First-principles data

[r2SCAN molecular dynamics] hydrogen-terminated silicon (111) surface with one H on each topmost atom, recoil ejection of SiH from the surface, single MD trajectory, SiH launched as one body with 10.3 eV at 50° to the outward normal in a random unobstructed azimuth, anchored by 3 Si-Si bonds, Si 1.50 Å under the highest atom, 1.15 nm² cell, 0 K: peak restoring force on the SiH group = 2.75 eV/Å, SiH height relative to its initial position at maximum force = 1.05 angstrom, SiH exit angle relative to the normal as it clears the surface = 79 deg, translational kinetic energy of SiH parallel to the surface at the moment of escape = 1.73 eV, ro-vibrational KE of SiH upon detachment from the surface = 0.01 eV, kinetic energy in the slab upon escape of the SiH species = 1.05 eV